[DFT (PBEsol)] Fe2OY [Imma]: density ρ = 6.504 g/cc, mean nearest-neighbour distance = 1.991 Å, cell length a = 4.872 Å, c = 6.546 Å, mean bond length between the Y site and its 20 nearest neighbours = 3.214 Å
[DFT (PBEsol)] Cr3NbHf2N6 [P3m1]: density ρ = 9.741 g/cc, mean nearest-neighbour distance = 2.115 Å, cell length a = 3.074 Å, c = 14.37 Å, mean bond length between the Hf site and its 6 nearest neighbours = 2.193 Å
[DFT (PBEsol)] FeNi [Pmma]: density ρ = 8.820 g/cc, mean nearest-neighbour distance = 2.463 Å, cell length a = 4.051 Å, b-axis length = 2.472 Å, c = 4.306 Å, mean bond length between the Ni site and its 12 nearest neighbours = 2.479 Å [expt.: FeNi (tetrataenite, P4/mmm): density 8.275 g/cm³ (calculated from cell)]
[DFT (r2SCAN)] NiCu5 [P-3m1]: density ρ = 9.245 g/cc, mean nearest-neighbour distance = 2.502 Å, cell length a = 2.512 Å, c = 12.37 Å, mean bond length between the Ni site and its 12 nearest neighbours = 2.502 Å